DFT results

We ran DFT (r2SCAN) on Zr2SiO6 [P-1] and found that its volumetric mass density is 5.45 g/cm3, its formation energy ΔE_cp relative to the most competing phases is 69 meV/atom and its E_coh is 7.14 eV/atom.